Computed values

[HSE06 at r²SCAN's lattice] theta-aluminium oxide, (V_Al–Hᵢ) defect complex, charge 0, C1 symmetry: hydrogen–oxygen bond distance in the defect center = 0.962 Å, d(H···O) from the defect H to the closest acceptor it faces = 2.12 Å